Q: What does rVV10 give for a sheet of TlNbOBr4 (C2) (1 layer)?
A: The cleavage energy is 0.30 J m⁻².

Q: What does r²SCAN give for Sb_{Zn} (site 1 of 4) in triclinic Cd2Zn4SeTe5 (No. 1) (1 out of 8) (remark: doubtful: a label or description may not fit the structure that was computed)?
A: The mean distance between the dopant and its 4 nearest neighbours is 2.981 Å.

Task: estimate the r²SCAN result for the (110) surface of CdSiSb2 (I-42d) (6.7 Å film).
Answer: surface energy σ 0.51 J m⁻²

Q: What does r²SCAN give for P_{N} (site 2 of 3) in tetragonal Ti8N4O (No. 115) (1 out of 8)?
A: The near-Fermi-level density of states (DOS, window half-width ≈ 0.4 eV) is 0.607 states/eV per atom.

Task: estimate the r²SCAN+rVV10 result for a (11-20) slab of hexagonal ZrNiGe (No. 186) (8.1 Å thick film).
Answer: work function φ 4.19 eV

Task: estimate the r²SCAN result for a (100) slab of orthorhombic ZnVO3 (No. 62) (10.2 Å thick film).
Answer: electron affinity (EA) 4.71 eV

Q: What does HSE06 give for a thin (100)-oriented layer of HgZnSe2 (~11 Å slab cut parallel to {10-10} of the hexagonal parent structure, with Te occupying the outermost Se sites)?
A: The ionisation energy is 5.30 eV.

Q: What does PET-OMat-S (machine-learned potential) give for Ca2Mg10AlGa3 (C2)?
A: The Hill shear modulus is 22.59 GPa, the Young's modulus (Voigt–Reuss–Hill average) is 56.59 GPa, the Γ-point frequency of the computational cell's topmost phonon branch is 305.2 cm-1, the νH is 0.253, the speed of sound (longitudinal, polycrystalline) is 5.245 km/s and the transverse sound velocity vt of the polycrystalline aggregate is 3.017 km/s.

Task: estimate the HSE06 result for Sb_{Se} (site 4 of 6) in a sheet of PdZrWSe6 (1 out of 18) (remark: doubtful: the cell isn't fully relaxed).
Answer: near-Fermi-level density of states (DOS, window half-width ≈ 0.4 eV) 0.203 states/eV per atom

Q: What does r²SCAN give for S_{O} (next to 1 Sc and 2 Ta) in monoclinic scandium tantalate (ScTaO4) (No. 14) (1 out of 24)?
A: The computed max. energy gap near EF is 2.655 eV and the computed energy gap between occupied and unoccupied states is 2.655 eV.

Task: estimate the r²SCAN result for a (11-20) slab of hexagonal SrCuBi (No. 194) (4.6 Å thick film).
Answer: electron affinity (EA) 2.78 eV

Task: estimate the TM result for a (11-20) slab of rhombohedral FrNbF6 (No. 148) (4.1 Å thick film).
Answer: computed direct gap Eg,dir 5.738 eV